Computed values

* Ta₄Mo₄S₂Se₁₃I [Cm]: optB88-vdW density of states within about 0.4 eV of the Fermi level 0.456 states/eV per atom
* NaBaTa₂O₆ [C2/m]: GGA-PBEsol density of states within about 0.4 eV of the Fermi level 0.168 states/eV per atom
* IrPtB₄ [Pmm2]: vdW-DF3-opt1 density of states within about 0.4 eV of the Fermi level 0.329 states/eV per atom
* Sn₂Ge₃ [C2/m]: GGA-PBEsol density of states within about 0.4 eV of the Fermi level 0.127 states/eV per atom
* D03 triiron aluminide, scandium at the aluminum position, 1/8 substitution: r2SCAN+rVV10 density of states within about 0.4 eV of the Fermi level 0.710 states/eV per atom, spin polarisation near the Fermi level -50.36 %, net spin moment of the cell 59.17 μB, largest spin moment on one atom 2.709 μB
* Pd₈GaGe₂ [Immm], cadmium at the palladium position (next to 2 Ga, 2 Ge and 7 Pd), dopant: Cd, 6.25%: GGA-PBEsol density of states within about 0.4 eV of the Fermi level 0.320 states/eV per atom
* HfZrSbAs [P-3m1], neutral Sb interstitial, 32-atom cell: HSE density of states within about 0.4 eV of the Fermi level 0.323 states/eV per atom
* ScTi2InC [P2/m], Zr substituting for Sc, 1 in 6: r2SCAN+SOC density of states within about 0.4 eV of the Fermi level 0.663 states/eV per atom